Calculated properties

crystal  space group  theory  CIE L*  CIELAB a*  b* value  metric chroma C*ab
Nb2NiTe2Se4  C2/m  r²SCAN+rVV10  67  5  -1  6
Y-Pt-Bi compound Y5Pt2Bi  I4/mcm  r2SCAN  70  9  5  10
Ba-Ag-Au-Ga compound BaAgAu2Ga2  P-3m1  r2SCAN  79  5  5  7
Ca-Pd-Ag compound Ca2PdAg  P4/mmm  r2SCAN  88  -1  14  14